Within PET-OMat-S (machine-learned potential), In5GaP3As3 (No. 157) is found to have an incompressibility of 54 GPa.